First-principles data

PBEsol predicts that Li2CaGeO4 in #121 has a largest coupling of a shear thickness vibration of 24.5 %, a largest transverse coefficient e31,f of a clamped film of 1.91 C/m² and a largest harvesting figure e31,f²/ε of 31.6 GPa. r2SCAN+rVV10 predicts that KGeI3 in #9 has a largest coupling of a shear thickness vibration of 31.0 %, a largest transverse coefficient e31,f of a clamped film of 0.91 C/m² and a largest harvesting figure e31,f²/ε of 5.7 GPa. PBEsol gives Sr2Ge2TeO9 in #23 a largest coupling of a shear thickness vibration of 7.3 %, a largest transverse coefficient e31,f of a clamped film of 0.92 C/m² and a largest harvesting figure e31,f²/ε of 7.0 GPa. r²SCAN predicts that K3SbS4 in #161 has a largest coupling of a shear thickness vibration of 15.0 %.